Calculated properties

r²SCAN+U run on K4Ni3F10 (space group I4/mmm) finished: min ω_opt(Γ) over both magnetic orders = 52 1/cm, Γ-point spin-phonon shift = 13 1/cm